Relaxed structures from a DFT study of HfC (Fm-3m); in shear on (111) along [11-2]

They can include metastable forms, forms that only their symmetry keeps from distorting, and reference structures, such as a clean host or a free molecule. Many lattices were held, and may come from another functional.

The crystal (HfC), relaxed in r2SCAN with its shear strain held at 1.4% and its other strains free:
{"group": "C2/m", "cell": {"a": 5.66, "b": 3.28, "c": 3.304, "beta": 125.43}, "sites": [["C", "2d", 0, 0.5, 0.5], ["Hf", "2a", 0, 0, 0]]}

The crystal (HfC), relaxed in r2SCAN with its shear strain held at 3.5% and its other strains free:
{"group": "C2/m", "cell": {"a": 5.63, "b": 3.278, "c": 3.34, "beta": 125.75}, "sites": [["C", "2d", 0, 0.5, 0.5], ["Hf", "2a", 0, 0, 0]]}

The crystal (HfC), relaxed in r2SCAN with its shear strain held at 7% and its other strains free:
{"group": "C2/m", "cell": {"a": 5.591, "b": 3.276, "c": 3.404, "beta": 126.38}, "sites": [["C", "2d", 0, 0.5, 0.5], ["Hf", "2a", 0, 0, 0]]}

The crystal (HfC), relaxed in r2SCAN with its shear strain held at 10.5% and its other strains free:
{"group": "C2/m", "cell": {"a": 5.568, "b": 3.272, "c": 3.475, "beta": 127.13}, "sites": [["C", "2d", 0, 0.5, 0.5], ["Hf", "2a", 0, 0, 0]]}

The crystal (HfC), relaxed in r2SCAN with its shear strain held at 14% and its other strains free:
{"group": "C2/m", "cell": {"a": 5.561, "b": 3.269, "c": 3.55, "beta": 128.0}, "sites": [["C", "2d", 0, 0.5, 0.5], ["Hf", "2a", 0, 0, 0]]}

The crystal (HfC), relaxed in r2SCAN with its shear strain held at 17.5% and its other strains free:
{"group": "C2/m", "cell": {"a": 5.57, "b": 3.265, "c": 3.631, "beta": 128.96}, "sites": [["C", "2d", 0, 0.5, 0.5], ["Hf", "2a", 0, 0, 0]]}

The crystal (HfC), relaxed in r2SCAN with its shear strain held at 21% and its other strains free:
{"group": "C2/m", "cell": {"a": 5.593, "b": 3.26, "c": 3.717, "beta": 129.98}, "sites": [["C", "2d", 0, 0.5, 0.5], ["Hf", "2a", 0, 0, 0]]}

The crystal (HfC), relaxed in r2SCAN with its shear strain held at 24.5% and its other strains free:
{"group": "C2/m", "cell": {"a": 5.628, "b": 3.256, "c": 3.807, "beta": 131.05}, "sites": [["C", "2d", 0, 0.5, 0.5], ["Hf", "2a", 0, 0, 0]]}

The crystal (HfC), relaxed in r2SCAN with its shear strain held at 28% and its other strains free:
{"group": "C2/m", "cell": {"a": 5.678, "b": 3.252, "c": 3.9, "beta": 132.15}, "sites": [["C", "2d", 0, 0.5, 0.5], ["Hf", "2a", 0, 0, 0]]}

The crystal (HfC), relaxed in r2SCAN with its shear strain held at 31.5% and its other strains free:
{"group": "C2/m", "cell": {"a": 5.738, "b": 3.249, "c": 3.997, "beta": 133.3}, "sites": [["C", "2d", 0, 0.5, 0.5], ["Hf", "2a", 0, 0, 0]]}

The crystal (HfC), relaxed in r2SCAN with its shear strain held at 35% and its other strains free:
{"group": "C2/m", "cell": {"a": 5.815, "b": 3.245, "c": 4.097, "beta": 134.49}, "sites": [["C", "2d", 0, 0.5, 0.5], ["Hf", "2a", 0, 0, 0]]}

The crystal (HfC), relaxed in r2SCAN with its shear strain held at 38.5% and its other strains free:
{"group": "C2/m", "cell": {"a": 5.867, "b": 3.238, "c": 4.125, "beta": 134.27}, "sites": [["C", "2c", 0, 0, 0.5], ["Hf", "2a", 0, 0, 0]]}

The crystal (HfC), relaxed in r2SCAN with its shear strain held at 45.5% and its other strains free:
{"group": "C2/m", "cell": {"a": 5.902, "b": 3.217, "c": 4.094, "beta": 131.55}, "sites": [["C", "2c", 0, 0, 0.5], ["Hf", "2a", 0, 0, 0]]}

The crystal (HfC), relaxed in r2SCAN with its shear strain held at 49% and its other strains free:
{"group": "C2/m", "cell": {"a": 5.909, "b": 3.203, "c": 4.085, "beta": 130.01}, "sites": [["C", "2c", 0, 0, 0.5], ["Hf", "2a", 0, 0, 0]]}

The crystal (HfC), relaxed in r2SCAN with its shear strain held at 42% and its other strains free:
{"group": "C2/m", "cell": {"a": 5.883, "b": 3.228, "c": 4.106, "beta": 132.93}, "sites": [["C", "2c", 0, 0, 0.5], ["Hf", "2a", 0, 0, 0]]}

The crystal (HfC), relaxed in PBEsol with its shear strain held at 1.4% and its other strains free:
{"group": "C2/m", "cell": {"a": 5.626, "b": 3.259, "c": 3.284, "beta": 125.42}, "sites": [["C", "2d", 0, 0.5, 0.5], ["Hf", "2a", 0, 0, 0]]}

The crystal (HfC), relaxed in PBEsol with its shear strain held at 3.5% and its other strains free:
{"group": "C2/m", "cell": {"a": 5.596, "b": 3.255, "c": 3.321, "beta": 125.7}, "sites": [["C", "2d", 0, 0.5, 0.5], ["Hf", "2a", 0, 0, 0]]}

The crystal (HfC), relaxed in PBEsol with its shear strain held at 7% and its other strains free:
{"group": "C2/m", "cell": {"a": 5.558, "b": 3.248, "c": 3.386, "beta": 126.3}, "sites": [["C", "2d", 0, 0.5, 0.5], ["Hf", "2a", 0, 0, 0]]}

The crystal (HfC), relaxed in PBEsol with its shear strain held at 10.5% and its other strains free:
{"group": "C2/m", "cell": {"a": 5.537, "b": 3.241, "c": 3.457, "beta": 127.04}, "sites": [["C", "2d", 0, 0.5, 0.5], ["Hf", "2a", 0, 0, 0]]}

The crystal (HfC), relaxed in PBEsol with its shear strain held at 14% and its other strains free:
{"group": "C2/m", "cell": {"a": 5.531, "b": 3.233, "c": 3.533, "beta": 127.91}, "sites": [["C", "2d", 0, 0.5, 0.5], ["Hf", "2a", 0, 0, 0]]}

The crystal (HfC), relaxed in PBEsol with its shear strain held at 17.5% and its other strains free:
{"group": "C2/m", "cell": {"a": 5.542, "b": 3.224, "c": 3.615, "beta": 128.85}, "sites": [["C", "2d", 0, 0.5, 0.5], ["Hf", "2a", 0, 0, 0]]}

The crystal (HfC), relaxed in PBEsol with its shear strain held at 21% and its other strains free:
{"group": "C2/m", "cell": {"a": 5.566, "b": 3.216, "c": 3.701, "beta": 129.89}, "sites": [["C", "2d", 0, 0.5, 0.5], ["Hf", "2a", 0, 0, 0]]}

The crystal (HfC), relaxed in PBEsol with its shear strain held at 24.5% and its other strains free:
{"group": "C2/m", "cell": {"a": 5.603, "b": 3.207, "c": 3.791, "beta": 130.94}, "sites": [["C", "2d", 0, 0.5, 0.5], ["Hf", "2a", 0, 0, 0]]}

The crystal (HfC), relaxed in PBEsol with its shear strain held at 28% and its other strains free:
{"group": "C2/m", "cell": {"a": 5.652, "b": 3.196, "c": 3.884, "beta": 132.07}, "sites": [["C", "2d", 0, 0.5, 0.5], ["Hf", "2a", 0, 0, 0]]}

The crystal (HfC), relaxed in PBEsol with its shear strain held at 31.5% and its other strains free:
{"group": "C2/m", "cell": {"a": 5.716, "b": 3.187, "c": 3.982, "beta": 133.22}, "sites": [["C", "2d", 0, 0.5, 0.5], ["Hf", "2a", 0, 0, 0]]}

The crystal (HfC), relaxed in PBEsol with its shear strain held at 35% and its other strains free:
{"group": "C2/m", "cell": {"a": 5.797, "b": 3.177, "c": 4.082, "beta": 134.45}, "sites": [["C", "2d", 0, 0.5, 0.5], ["Hf", "2a", 0, 0, 0]]}

The crystal (HfC), relaxed in PBEsol with its shear strain held at 38.5% and its other strains free:
{"group": "C2/m", "cell": {"a": 5.853, "b": 3.163, "c": 4.119, "beta": 134.3}, "sites": [["C", "2c", 0, 0, 0.5], ["Hf", "2a", 0, 0, 0]]}

The crystal (HfC), relaxed in PBEsol with its shear strain held at 45.5% and its other strains free:
{"group": "C2/m", "cell": {"a": 5.887, "b": 3.129, "c": 4.09, "beta": 131.56}, "sites": [["C", "2c", 0, 0, 0.5], ["Hf", "2a", 0, 0, 0]]}

The crystal (HfC), relaxed in PBEsol with its shear strain held at 49% and its other strains free:
{"group": "C2/m", "cell": {"a": 5.895, "b": 3.096, "c": 4.088, "beta": 129.95}, "sites": [["C", "2c", 0, 0, 0.5], ["Hf", "2a", 0, 0, 0]]}

The crystal (HfC), relaxed in PBEsol with its shear strain held at 42% and its other strains free:
{"group": "C2/m", "cell": {"a": 5.869, "b": 3.147, "c": 4.101, "beta": 132.94}, "sites": [["C", "2c", 0, 0, 0.5], ["Hf", "2a", 0, 0, 0]]}

The crystal (HfC), relaxed in RPBE with its shear strain held at 1.4% and its other strains free:
{"group": "C2/m", "cell": {"a": 5.709, "b": 3.308, "c": 3.332, "beta": 125.43}, "sites": [["C", "2d", 0, 0.5, 0.5], ["Hf", "2a", 0, 0, 0]]}

The crystal (HfC), relaxed in RPBE with its shear strain held at 3.5% and its other strains free:
{"group": "C2/m", "cell": {"a": 5.678, "b": 3.306, "c": 3.369, "beta": 125.75}, "sites": [["C", "2d", 0, 0.5, 0.5], ["Hf", "2a", 0, 0, 0]]}

The crystal (HfC), relaxed in RPBE with its shear strain held at 7% and its other strains free:
{"group": "C2/m", "cell": {"a": 5.64, "b": 3.303, "c": 3.434, "beta": 126.37}, "sites": [["C", "2d", 0, 0.5, 0.5], ["Hf", "2a", 0, 0, 0]]}

The crystal (HfC), relaxed in RPBE with its shear strain held at 10.5% and its other strains free:
{"group": "C2/m", "cell": {"a": 5.618, "b": 3.3, "c": 3.505, "beta": 127.14}, "sites": [["C", "2d", 0, 0.5, 0.5], ["Hf", "2a", 0, 0, 0]]}

The crystal (HfC), relaxed in RPBE with its shear strain held at 14% and its other strains free:
{"group": "C2/m", "cell": {"a": 5.611, "b": 3.296, "c": 3.582, "beta": 127.99}, "sites": [["C", "2d", 0, 0.5, 0.5], ["Hf", "2a", 0, 0, 0]]}

The crystal (HfC), relaxed in RPBE with its shear strain held at 17.5% and its other strains free:
{"group": "C2/m", "cell": {"a": 5.62, "b": 3.292, "c": 3.664, "beta": 128.95}, "sites": [["C", "2d", 0, 0.5, 0.5], ["Hf", "2a", 0, 0, 0]]}

The crystal (HfC), relaxed in RPBE with its shear strain held at 21% and its other strains free:
{"group": "C2/m", "cell": {"a": 5.644, "b": 3.287, "c": 3.752, "beta": 129.96}, "sites": [["C", "2d", 0, 0.5, 0.5], ["Hf", "2a", 0, 0, 0]]}

The crystal (HfC), relaxed in RPBE with its shear strain held at 24.5% and its other strains free:
{"group": "C2/m", "cell": {"a": 5.681, "b": 3.284, "c": 3.843, "beta": 131.03}, "sites": [["C", "2d", 0, 0.5, 0.5], ["Hf", "2a", 0, 0, 0]]}

The crystal (HfC), relaxed in RPBE with its shear strain held at 28% and its other strains free:
{"group": "C2/m", "cell": {"a": 5.732, "b": 3.279, "c": 3.938, "beta": 132.12}, "sites": [["C", "2d", 0, 0.5, 0.5], ["Hf", "2a", 0, 0, 0]]}

The crystal (HfC), relaxed in RPBE with its shear strain held at 31.5% and its other strains free:
{"group": "C2/m", "cell": {"a": 5.795, "b": 3.275, "c": 4.036, "beta": 133.27}, "sites": [["C", "2d", 0, 0.5, 0.5], ["Hf", "2a", 0, 0, 0]]}

The crystal (HfC), relaxed in RPBE with its shear strain held at 35% and its other strains free:
{"group": "C2/m", "cell": {"a": 5.876, "b": 3.269, "c": 4.139, "beta": 134.46}, "sites": [["C", "2d", 0, 0.5, 0.5], ["Hf", "2a", 0, 0, 0]]}

The crystal (HfC), relaxed in RPBE with its shear strain held at 38.5% and its other strains free:
{"group": "C2/m", "cell": {"a": 5.93, "b": 3.262, "c": 4.172, "beta": 134.29}, "sites": [["C", "2c", 0, 0, 0.5], ["Hf", "2a", 0, 0, 0]]}

The crystal (HfC), relaxed in RPBE with its shear strain held at 45.5% and its other strains free:
{"group": "C2/m", "cell": {"a": 5.972, "b": 3.241, "c": 4.143, "beta": 131.61}, "sites": [["C", "2c", 0, 0, 0.5], ["Hf", "2a", 0, 0, 0]]}

The crystal (HfC), relaxed in RPBE with its shear strain held at 49% and its other strains free:
{"group": "C2/m", "cell": {"a": 5.983, "b": 3.227, "c": 4.137, "beta": 130.11}, "sites": [["C", "2c", 0, 0, 0.5], ["Hf", "2a", 0, 0, 0]]}

The crystal (HfC), relaxed in RPBE with its shear strain held at 42% and its other strains free:
{"group": "C2/m", "cell": {"a": 5.951, "b": 3.252, "c": 4.155, "beta": 132.97}, "sites": [["C", "2c", 0, 0, 0.5], ["Hf", "2a", 0, 0, 0]]}
